[r2SCAN] triclinic Mo₆Zn₇Ca₅O₃₀ (P-1): electron self-trapping energy = 1.14 eV, depth of the self-trapped electron's level = 2.29 eV, self-trapping energy of an electron on a metal or metalloid = 1.14 eV
[HSE06] alpha-Zn₂SiO₄, neutral oxygen vacancy: change of the net moment by a vacancy = 0.00 μB
[HSE06] orthorhombic NbTi₂ScZn₂O₁₀ (Pbcm): calculated band gap = 4.20 eV
[a learned potential, on slabs that it relaxed and DFT didn't] InSbO4 (P4/m): mean surface energy of the equilibrium shape, from slabs that a learned potential relaxed and DFT didn't = 0.75 J/m², share of the equilibrium shape on its main form of face, from slabs that a learned potential relaxed and DFT didn't = 66 %, flatness of the equilibrium shape, from slabs that a learned potential relaxed and DFT didn't = 1, elongation of the equilibrium shape, from slabs that a learned potential relaxed and DFT didn't = 1.82, sphericity of the equilibrium shape, from slabs that a learned potential relaxed and DFT didn't = 0.84
[r2SCAN] monoclinic Ti₄C₃N (C2/m): shear modulus = 212 GPa, Young's modulus = 505 GPa
[r2SCAN+rVV10] Y2CClF (P3m1): shear modulus = 45 GPa, Young's modulus = 113 GPa
[r2SCAN+rVV10] orthorhombic AgThCsPo₃ (Cmmm): volume = 39.7 Å³ per atom
[r2SCAN] Cu9Al (Pmma): shear modulus = 54 GPa, Young's modulus = 146 GPa